| crystal | symmetry | system | method | H binding energy (one added atom) [eV] | ΔV_rel(H_i) [Å^3] | change in total magnetic moment of the cell on adding one H atom [μ_B] |
|---|---|---|---|---|---|---|
| Y2MgSiO6 | P21/c, #14 | H_i | r2SCAN | -3.35 | 4.0 | 1 |
| Ni8Zn3Si13 | F-43m, #216 | H_i | r2SCAN | -1.02 | 3.3 | 0.00 |